Calculated properties

Compound, Space group, System, Functional, Remark, Result
zinc-blende cadmium telluride, F-43m, "Ge at the Cd position, net spin 0 μB at charge +2 and 1 μB at charge +1", DD-r²SCAN + one-dimensional multiphonon theory with HSE06 coupling, "other routes probably dominate; depends on where the coupling is taken; such values missed their lab check badly, and real capture can be far faster", "hole-capture cross section of the +1 charge state at 300 K, direct multiphonon process 6.2e-20 cm²"
ruthenium (Ru), P63/mmc, "Cu_Ru + O_i defect complex, 96-site supercell, 1.86 Å apart, sharing no host neighbours, O beside 3 Ru", r2SCAN, -, shortest O-Ru interatomic distance 1.90 Å
interstitial O near the a-HfO2/a-Al2O3 interface, -, "5.8 Å into the amorphous HfO2 from interface 1, bonded to 3 Hf + 1 O at charge +2, bonded to 4 Hf at charge -2", HSE06, one site in one model, "net spin moment, q = +2 0.00 μB; distance from the O atom to its nearest bonded neighbour, O, charge state +2 1.459 Å; Q(O) from IAO analysis, charge state +2 -0.43 e"
reaction AlH3(N(CH3)3)* → AlH3* + N(CH3)3* on Al/Rh-terminated RhAl(110) precovered with 5.9 Cl per nm², -, 1.01 nm² cell, harmonic transition-state theory on RPBE//rev-vdW-DF2, "the barrier may be too high, as the path starts above the reactants' lowest state; only an estimate, as no saddle converged; may be too fast, as any rise to the separated fragments isn't counted", "log10(s_r) at 300 °C, with s_r the reactive sticking coefficient without blocking by the layer -0.7"
copper (Cu), Fm-3m, "Ta-S complex formed by replacing two Cu atoms with one Ta and one S, 108-site supercell, 5.06 Å apart, on lattice sites 5.05 Å apart, sharing 1 host neighbour", r2SCAN, -, shortest S-Cu interatomic distance 2.48 Å; off-center displacement of S 0.04 Å
cobalt (Co), P63/mmc, "freestanding 1.84-nm-thick (11-20)-oriented thin film, 15 atomic layers, 300 K, current along [0001]", PBEsol, not checked against measurements; a lower magnetic state may have been missed, ballistic conductance per unit width G/W 24.9 G₀/nm; Sharvin conductance per unit cross section G_Sh/A 1.05 ×10¹⁵ S/m²; ballistic conductance per unit area relative to bulk 0.756; fraction of bulk conductivity at the same constant scattering time 0.732; G↑/(G↑ + G↓) in the ballistic limit (↑ = majority spin) 38 %
clean InSb(110), -, "reaction GaCl(g) → GaCl* (adsorption of a growth species), 1.80 nm² cell", HSE06-D3(BJ)//r²SCAN+rVV10, not checked against measurements, ΔE_ads (negative when energetically favorable) -1.35 eV
"SiH2CH3(ads) on (Ni,Si)-terminated NiSi(111) with Cl preadsorbed at 6.9 nm⁻²", -, 1.16 nm² cell, optB88-vdW//rev-vdW-DF2, the same calculation in rev-vdW-DF2 missed its lab check on clean surfaces, "formation energy (gas-phase references: CH4, SiH4, H2) -0.34 eV; change in adsorption energy relative to the clean surface (positive = weaker binding) 0.41 eV"
bare (-111) surface of monoclinic ZrO2, -, "ligand transfer O* + CF4 → O-CF3* + F*, which hands F to a top Zr atom (originally bonded to 6 O), 1.33 nm² cell", transition-state theory on HSE06-D3(BJ)//r²SCAN+rVV10, not checked against measurements, "log10 r (r in s⁻¹ per free site) from the gas phase at 1 Torr, 150 °C -22.7; log10 r (r in s⁻¹ per free site) from the gas phase at 1 Torr, 250 °C -17.9; log10 r (r in s⁻¹ per free site) from the gas phase at 1 Torr, 350 °C -14.6; log10 of the unimolecular rate constant in s⁻¹ at 150 °C, adsorbed state to transition state -15.0; log10 of the unimolecular rate constant in s⁻¹ at 250 °C, adsorbed state to transition state -9.8; log10 of the unimolecular rate constant in s⁻¹ at 350 °C, adsorbed state to transition state -6.3"
α-cristobalite SiO2(101) with 4.9 single silanols per nm², -, "band of the rock of CH3 bonded to Si (mixed with the antisymmetric Si-C stretch of CH3 bonded to Si; the 2nd highest in wavenumber of 3 such; 2 modes per cell) at the reacting site before the step O-SiMe3* + ZrCl4 → O-ZrCl3* + SiMe3Cl (earlier: SiMe3(NMe2) binds at O-H and loses NMe2 as HNMe2), 1.6 nm² cell", r²SCAN+rVV10, not checked against measurements, IR intensity per cell with the field normal to the surface 0.2 km/mol
HCOOH(ads) → HCOO(ads) + H(ads) on Mo(321) at a Br precoverage of 6.3 nm⁻², -, 1.11 nm² cell, harmonic transition-state theory on optB88-vdW//rev-vdW-DF2, the same calculation in rev-vdW-DF2 missed its lab check on clean surfaces' barriers, "log10 of the forward rate constant in s⁻¹ at 200 °C 11.8; log10 of the forward rate constant in s⁻¹ at 300 °C 12.1; log10 of the forward rate constant in s⁻¹ at 400 °C 12.4; lg(k_rev/s⁻¹) at 300 °C, site-normalised, unit coverages 1.2"
Ge(110) with one F bonded to every outermost Ge atom, -, "etch step F(g) → F (on the site's own Ge), with the surface's Ge-Ge (the named bond) parted (the first reaction of F• near the Ge-Ge chain bond of (*Ge)(*GeF)GeF2; once the site has reacted with 1 F2), 1.36 nm² cell", RPBE//r²SCAN+rVV10, not checked against measurements, ΔE from the separated reactants to the product -2.78 eV
amorphous InGaZnO_x (In/Ga/Zn molar ratio 5/1/6), -, "O atom (of a hydroxyl; neighbours In at 2.18 Å (which has 5 O), In at 2.22 Å (6 O), In at 2.55 Å (6 O); H at 0.971 Å; 0.97 Å from the defect) at interstitial H (charge +1; as a hydroxyl; nearest metals In at 2.6 Å, In at 2.7 Å, In at 2.7 Å, Zn at 2.9 Å and Ga at 2.9 Å)", LAK ΔSCF on r²SCAN geometries, "a learned potential made the glass; includes a lasting rearrangement of the glass; without the cell's charged background, about 0.2 eV higher per unit of positive charge", O 1s core-level shift (CLS) from the mean O binding energy in the pristine film 1.99 eV
m-hafnia, -, "Ti-N pair (Ti_Hf–N_i), charge 0, spin 1/2, about C1 symmetry, nucleus: N with 1 O at 1.32 Å, 1 Ti at 2.04 Å and 2 Hf at 2.24 to 2.45 Å, part of the defect and with the most spin", DD-PBE0 on HSE06 geometries, this charge is never the stable one, isotropic part of the nitrogen-14 hyperfine tensor 16.3 MHz; axial part b of the ¹⁴N hyperfine interaction (A∥ = a_iso + 2b) 28.7 MHz; ¹⁴N nuclear quadrupole coupling constant -4.22 MHz; Voronoi spin population of the atom 0.553 electrons
subsurface O interstitial at the Si-terminated ZrSi2(021) surface, -, "axes c < a < b, 1.6 O atoms/nm², most stable site 2.58 to 5.16 Å deep", BEEF-vdW on rescaled rev-vdW-DF2 geometries, the same calculation in rev-vdW-DF2 missed its lab check on pure metals, E_abs(O) relative to gas-phase H2O minus H2 (negative = energetically favorable) 0.96 eV; relative energy vs. surface O 2.35 eV
a-InGaZnO4 functionalized with OH at 6.9 groups/nm², -, "surface O atom (bonded to Ga and In, and to In of the adsorbate; 2.0 Å below the adsorbate-free surface's top heavy atom; one of 2 alike) beside the adsorbed product of the step O-InCl2* + H2O → O-InCl(OH)* + HCl (earlier: InCl3 monomer binds at O-H and loses Cl as HCl), coverage 0.86 per nm²", HSE06 ΔSCF on r²SCAN+rVV10 geometries, "its lab check passed, but had no case like this; one small patch, and a learned potential made the glass; the surface is metastable, as it has a lower form; the product may have lower forms", BE(O 1s) relative to E_vac of the surface prior to adsorption (single-line experimental calibration) 535.02 eV; O 1s relative binding energy (substrate line set to zero) 0.48 eV